Simulation summary

single Ir adatom on hydroxylated monoclinic HfO2(-111), with 2.3 terminal OH and 2.3 bridging OH per nm², allowing chemical reaction with the surface by HSE06+D3(BJ)//r2SCAN+rVV10 (remark: the same calculation in r2SCAN+rVV10 missed its lab check; it reacts with the surface, and a lower structure may well be missing) => binding energy against the free atom (positive if bound) 3.85 eV
single Fe adatom on bare rutile TiO2(110), before reaction with the surface by rev-vdW-DF2 (remark: the same calculation in r2SCAN+rVV10 missed its lab check; depends on the slab's thickness) => binding energy against the free atom (positive if bound) 2.89 eV
Mn/Pt(111) (single adatom), before reaction with the surface by r2SCAN+rVV10 (remark: this method missed its lab check; the program warned about an electronic state) => binding energy against the free atom (positive if bound) 4.27 eV